Calculated properties

Calculations on gaseous FeF(CO)3 (name: tricarbonylfluoroiron) with ωB97X-D3(BJ) (remark: a ground state's spin is unsure) yield a zero point energy (ZPE) of 0.658 eV, a minimum harmonic frequency ω_min of 55 cm^-1 and a highest harmonic frequency of 2236 cm^-1. With r²SCAN+rVV10, we obtain for antipolar orthorhombic (Pbca) ZrO2 with La on 12.5% of the cation sites and compensating vacancies on 3.12% of the O sites, with the dopants filling adjacent cation planes in turn, normal to the polar phase's c axis (Zr₂₈La₄O₆₂ periodic cell, no epitaxial constraint, relaxed lattice) (remark: not checked against measurements; the antipolar phase is strongly distorted) a calculated band-gap energy (counting any defect levels) of 4.10 eV. Calculations on a free-standing ZrO₂ slab (parent phase: polar orthorhombic Pca21, orientation: (100), cation layers: 8) (bulk P along [001], 2 surface oxygen per face per 26 Å² cell replaced, each by 2 fluorine atoms) with r²SCAN+rVV10 (remark: not checked against measurements; the k-mesh can miss a band edge) yield an ionisation energy I (mean of top and bottom faces) of 9.45 eV, an EA (average of both surfaces) of 4.97 eV and a calculated band-gap energy (counting any surface states) of 4.48 eV. With HSE06 on r²SCAN geometries, we obtain for an O atom (bonded to 2 In and 2 Zn; 3.26 Å from the defect) at an O vacancy holding two H (charge 0; as two H on metals; the missing O was bonded to 2 In and 1 Zn; nearest metals In at 2.1 Å, In at 2.1 Å, Zn at 2.2 Å, In at 3.2 Å and Zn at 3.2 Å) in amorphous phase of In-Ga-Zn-O with 5:1:3 cation stoichiometry (remark: such values missed their lab check; a learned potential made the glass) a C_Q (e²qQ/h) of ¹⁷O of 5.49 MHz.